PET-OMAD-S (machine-learned potential) predicts that Sn2Si2GeC3 [R3m] has a cell volume per atom of 16 Å^3/atom. GGA-PBE gives Cs3Bi [Fm-3m] a cell volume per atom of 54 Å^3/atom. GGA-PBEsol gives ordered Hg0.5Zn0.5Te [P3m1] a cell volume per atom of 31 Å^3/atom. PET-OMat-S+D3(BJ) (machine-learned potential) gives Ag4WO4 [I4/mmm] a cell volume per atom of 14 Å^3/atom. LDA gives ordered SrSe0.75S0.25 [Pm-3m] a cell volume per atom of 28 Å^3/atom. PET-OMAD-S (machine-learned potential) gives TiAl [P-6m2] a cell volume per atom of 16 Å^3/atom. PET-OMat-S (machine-learned potential) gives WVO4 [Cmmm] (remark: doubtful: it relaxed to a cell whose proportions differ from the given one's by over 8%) a cell volume per atom of 11 Å^3/atom. GGA-PBEsol predicts that NaGaTe2 [I4/mcm] has a cell volume per atom of 28 Å^3/atom.